Calculated properties

AlScN2 (#166), uniaxially strained by -0.8% along [11-20]; DFT-PBEsol (remark: without LO-TO splitting); top optical phonon 685 cm⁻¹
Hf2Ge (I4/mcm); DFT-PBEsol; volume 18.8 Å³ per atom
AlMn (#123), P = 5 GPa; WC; density of states within about 0.2 eV of the Fermi level 0.979 states/eV per atom; mean Fermi velocity 2.826 10⁵ m/s; spin polarisation near the Fermi level -82.49 %; largest spin moment on one atom 1.768 μB [expt.: AlMn (τ, P4/mmm) at ambient pressure: ordered moment 1.94 μB (for Mn)]
Nb2LuYO8 (#5); DFT-r2SCAN (remark: doubtful); mean electron mass 1.71 electron masses
Zn3S2Se (R3m); PET-OMat-S (machine-learned potential); energy of formation -0.77 eV per atom
Ba2HfZrO6 (P4/mmm), -1.6% biaxial strain in the (001) plane; HSE06+BSE; refractive index at 589 nm with excitons 2.228
Al2Pt2LaSc (#164); DFT-PBEsol (remark: without LO-TO splitting); top optical phonon 331 cm⁻¹
Hg4PbS3Se2 (#12); DFT-PBEsol; volume 22.2 Å³ per atom
SnAlLa (#187); SCAN; density of states within about 0.2 eV of the Fermi level 0.210 states/eV per atom
In4SnGeS2 (I-4); WC; calculated band gap 0.00 eV
BiSF (#156); HSE06+D3 (remark: doubtful: it relaxed to a cell whose proportions differ from the given one's by over 8%); lowest optical phonon at the zone centre (negative if imaginary) 115.2 cm⁻¹
NiMoSi (#74), constrained to the MoNiGa lattice; optB86b-vdW; calculated band gap 0.00 eV
Zn2InAl2 (I4/mmm); DFT-r2SCAN; volume 18.3 Å³ per atom
InPd3Mg3 (#166); DFT (LDA); energy of formation -0.62 eV per atom
TiS (#189); TASK; density of states within about 0.2 eV of the Fermi level 0.573 states/eV per atom
SnGaTi2 (#119); PET-OMat-S (machine-learned potential); lowest optical phonon at the zone centre (negative if imaginary) 121.9 cm⁻¹